F atom transfer from adsorbed SiF2 to the Si-terminated (112) surface of tetragonal MoSi2, leaving SiF* by harmonic transition-state theory on rev-vdW-DF2 (remark: this method missed its lab check on barriers; the surface itself rearranges) -> log10 of the forward rate coefficient in s⁻¹ at 200 °C 5.9, log10 of the forward rate coefficient in s⁻¹ at 300 °C 7.0, log10 of the forward rate coefficient in s⁻¹ at 400 °C 7.8, log10 of the reverse reaction rate per site in s⁻¹ at unit coverages and 300 °C 5.7, log10 of the reactive uptake coefficient per gas-surface collision at T = 300 °C 0.0